Calculated properties

Crystal, Space group, Case, Method, Remark, Result
ordered BiSbS0.5Te2.5, "Pm, monoclinic", "+4.5% strain along the [100] axis, no transverse cell relaxation", PBE+D3(BJ), -, E_strained − E_unstrained 13.25 meV/atom; uniaxial tensile stress (negative in compression) 2.832 GPa
cubic perovskite LAO, -, +0.5% isotropic strain within the (001) plane, DFT-PBEsol, -, E_strained − E_unstrained 0.636 meV/atom; half-trace of the in-plane stress tensor (compression negative) 1.966 GPa
MgCo7O8, "P3m1, trigonal", "+1.5% strain along the [0001] axis, no transverse cell relaxation", MACE-MPA-0 (machine-learned potential), not the ground state, E_strained − E_unstrained 1.799 meV/atom; uniaxial tensile stress (negative in compression) 3.098 GPa
SnSi2, "Imma, orthorhombic", [100]–[001] shear strain: +3%, SevenNet-l3i5 (machine-learned potential), -, E_strained − E_unstrained 2.722 meV/atom; shear stress 1.169 GPa
HfSn3S8, "C2/m, monoclinic", +1% isotropic strain within the (100) plane, MACE-MPA-0+D3(BJ) (machine-learned potential), -, E_strained − E_unstrained 2.310 meV/atom; half-trace of the in-plane stress tensor (compression negative) 1.645 GPa
PtAg2H2, Immm, -0.75% uniaxial strain along [010], PET-MAD-S 1.6 (machine-learned potential), -, E_strained − E_unstrained 0.091 meV/atom; uniaxial tensile stress (negative in compression) -0.317 GPa
Ge2CO2, "I-4m2, tetragonal", -0.5% isotropic strain within the (001) plane, SevenNet-l3i5+D3(BJ) (machine-learned potential), doubtful: it relaxed to a cell whose proportions differ from the given one's by over 8%, E_strained − E_unstrained 0.393 meV/atom; half-trace of the in-plane stress tensor (compression negative) -0.949 GPa
Hg6ZnSeTe6, "R3m, rhombohedral", -1% isotropic strain within the (0001) plane, Stillinger-Weber (force field), -, E_strained − E_unstrained 1.503 meV/atom; half-trace of the in-plane stress tensor (compression negative) -0.761 GPa
BiSbS2, "P3m1, trigonal", "(0001) biaxial strain, ε∥ = +3.6%, ε⊥ = 0", PBE+D3(BJ), -, E_strained − E_unstrained 23.65 meV/atom; half-trace of the in-plane stress tensor (compression negative) 3.859 GPa
GaAlO3, Cm, "+1.6% uniaxial strain along [001], other dimensions held", PET-OMat-S+D3(BJ) (machine-learned potential), -, E_strained − E_unstrained 2.964 meV/atom; uniaxial tensile stress (negative in compression) 5.612 GPa
Ir5B4, "P63/mmc, hexagonal", +1% isotropic strain within the (0001) plane, PET-OMAD-S (machine-learned potential), -, E_strained − E_unstrained 1.702 meV/atom; half-trace of the in-plane stress tensor (compression negative) 2.428 GPa
hexagonal lithium phosphide, -, "(0001) biaxial strain, ε∥ = +3%, ε⊥ = 0", CHGNet 0.3.0 (machine-learned potential), -, E_strained − E_unstrained 8.320 meV/atom; half-trace of the in-plane stress tensor (compression negative) 3.000 GPa
ordered In0.25Ga0.75N, "Amm2, orthorhombic", -0.5% isotropic strain within the (010) plane, GFN1-xTB (tight binding), -, E_strained − E_unstrained 0.357 meV/atom; half-trace of the in-plane stress tensor (compression negative) -0.870 GPa
Na4H3F, "Pm-3m, cubic", uniaxial strain ∥ [110]: -1%, PET-OMat-S (machine-learned potential), -, E_strained − E_unstrained 0.227 meV/atom; uniaxial tensile stress (negative in compression) -0.540 GPa
zinc metatitanate, "Pna21, orthorhombic", +3% isotropic strain within the (001) plane, DFT-PBE, -, E_strained − E_unstrained 13.04 meV/atom; half-trace of the in-plane stress tensor (compression negative) 6.949 GPa
hcp ruthenium, -, "(0001) biaxial strain, ε∥ = +2.25%, ε⊥ = 0", EAM (force field), -, E_strained − E_unstrained 12.09 meV/atom; half-trace of the in-plane stress tensor (compression negative) 7.098 GPa
Hg6SSe2Te3, "P3m1, trigonal", [0001]–[1-100] shear strain: +3.6%, Stillinger-Weber (force field), -, E_strained − E_unstrained 1.850 meV/atom; shear stress 0.539 GPa
MgZnF4, Cmmm, +4.5% shear strain between [010] and [001], SevenNet-l3i5 (machine-learned potential), -, E_strained − E_unstrained 3.139 meV/atom; shear stress 1.900 GPa
PbTiO3, P4mm, "+3.6% biaxial strain in the (100) plane, other dimensions held", WC, -, E_strained − E_unstrained 22.71 meV/atom; half-trace of the in-plane stress tensor (compression negative) 7.212 GPa
CsSnClIBr, "P4/mmm, tetragonal", uniaxial strain ∥ [100]: +1.2%, DFT-r2SCAN, doubtful, E_strained − E_unstrained 0.712 meV/atom
Ti6BSi2, "P-62m, hexagonal", [1-100]–[0001] shear strain: +3%, PW91, doubtful: it includes the strain energy of another functional's geometry, E_strained − E_unstrained 4.979 meV/atom
ordered Ta0.5Nb0.5N, "P-6, hexagonal", "(0001) biaxial strain, ε∥ = +3%, ε⊥ = 0", PET-MAD-S 1.6 (machine-learned potential), -, E_strained − E_unstrained 41.82 meV/atom; half-trace of the in-plane stress tensor (compression negative) 18.64 GPa
BaPbZr2O6, "Pmm2, orthorhombic", +1% isotropic strain within the (001) plane, PET-MAD-S 1.6 (machine-learned potential), -, E_strained − E_unstrained 2.566 meV/atom; half-trace of the in-plane stress tensor (compression negative) 2.758 GPa
Nb2W3C2N3, "P-6m2, hexagonal", -1% isotropic strain within the (0001) plane, MACE-MPA-0 (machine-learned potential), -, E_strained − E_unstrained 4.361 meV/atom; half-trace of the in-plane stress tensor (compression negative) -7.014 GPa
LuScTa2O8, P2, -3% uniaxial strain along [001], MACE-MPA-0+D3(BJ) (machine-learned potential), -, E_strained − E_unstrained 7.069 meV/atom; uniaxial tensile stress (negative in compression) -6.184 GPa
ordered W0.6Mo0.4, "C2/m, monoclinic", "(010) biaxial strain, ε∥ = +2%, ε⊥ = 0", EAM (force field), -, E_strained − E_unstrained 25.43 meV/atom; half-trace of the in-plane stress tensor (compression negative) 12.32 GPa
Ni3Cu2Al5, "P4/mmm, tetragonal", "+3% strain along the [110] axis, no transverse cell relaxation", DFT-PBE, -, E_strained − E_unstrained 8.337 meV/atom; uniaxial tensile stress (negative in compression) 6.950 GPa
Ti5Al2C3 MAX phase, -, +2% isotropic strain within the (0001) plane, MACE-MPA-0 (machine-learned potential), -, E_strained − E_unstrained 11.53 meV/atom; half-trace of the in-plane stress tensor (compression negative) 6.744 GPa
ordered Mg0.5Zn0.5O, "P3m1, trigonal", -0.75% isotropic strain within the (0001) plane, PBEsol+D3(BJ), -, E_strained − E_unstrained 0.748 meV/atom; half-trace of the in-plane stress tensor (compression negative) -1.484 GPa
CoNiB2, "P21/m, monoclinic", uniaxial strain ∥ [001]: -0.8%, DFT-PBEsol, -, E_strained − E_unstrained 0.546 meV/atom; uniaxial tensile stress (negative in compression) -2.797 GPa
WTiMoS6, -, "sheet, +1% uniaxial strain in its plane, at right angles to a shortest lattice vector", CHGNet 0.3.0 (machine-learned potential), -, E_strained − E_unstrained 0.648 meV/atom; uniaxial stress as force per unit width (positive for tension) 0.700 N/m
potassium niobate, "P4mm, tetragonal", +1.5% isotropic strain within the (001) plane, DFT-PBE, -, E_strained − E_unstrained 5.388 meV/atom; half-trace of the in-plane stress tensor (compression negative) 4.257 GPa